ZrAl₂MgO₆ (space group P4/mmm)
functional: r²SCAN
remark: doubtful
hole mass (harmonic mean over directions): 0.879 m_e

B1 rubidium bromide, -3% uniaxial strain along [001]
functional: GGA-PBEsol
hole mass (harmonic mean over directions): 1.220 m_e
energy relative to the unstrained cell: 4.265 meV/atom
uniaxial stress, positive in tension: -1.207 GPa